Calculated properties

r2SCAN+D3(BJ) run on MoW3S2Se6 (Cm), neutral Se_S center, 24-atom cell finished: mean outward displacement of first-shell atoms from the defect site = 0.023 angstrom, largest atomic shift in the host crystal = 0.025 angstrom